Simulation summary

| Crystal | Symmetry | Theory | Remark | Result |
|---|---|---|---|---|
| TiNbZn4 | F-43m | PBEsol | without LO-TO splitting | top zone-centre optical mode 341 1/cm |
| NaAlSiSe4 | I-4, no. 82 | HSE06 | - | ΔE_f -0.90 eV atom⁻¹ |